## MgYPdSi2 in F222
HISS results
calculated band gap: 0.0 eV